Computed values

compound, functional, remark, calculated band gap [eV], measured
monoclinic Sm2O3, hybrid DFT (HSE06), 4f levels left out, 5.3, "Sm2O3 (B-form, C2/m): optical gap = 5.04 eV (film, 298 K, UV absorption edge)"